Simulation summary

LaVO4 (lanthanum vanadate) [P4/nbm], (100) face, d_slab = 11.5 Å
functional: r2SCAN
surface energy: 0.52 J m⁻²

Ir4 Pd1 Sc5 [P4/mmm]
functional: r2SCAN
E_form: -1.12 eV atom⁻¹

MgGa2GeO6 [C2/c]
functional: r2SCAN
cell volume per atom: 11.8 A^3/atom

La2 Pd1 Pt3 Sn2 [P3m1]
functional: PBEsol
N(E) within ~0.2 eV of EF: 0.551 states/eV per atom

Al2 Ru1 [Fddd], Os(Ru) center, 1 out of 8
functional: PBEsol
calculated HOMO-LUMO energy gap ΔEHL: 0.113 eV

Ag1 La3 Pd2(11-20) slab [R-3c], d_slab = 7.7 Å
functional: HSE06
remark: doubtful: the cells may differ in a second way, such as a distortion that only some of them made, so their differences needn't come from the stated change
E_vac − EF: 2.83 eV

Al1 Fe1 O6 Sr2 [P4/mmm], Vac(O)⁰ center (next to 1 Al and 1 Fe), simulation box of 40 atoms
functional: PBEsol+DMFT
largest long-lived d-shell local moment in the paramagnetic state: 3.332 Bohr magnetons
instantaneous d-shell moment (maximum over sites): 3.542 Bohr magnetons

HfPt2S2Se4 [C2/m], sheet, 2 layers
functional: HSE06+D3
remark: doubtful: the cells may differ in a second way, such as a distortion that only some of them made, so their differences needn't come from the stated change
calculated electronic band gap: 1.61 eV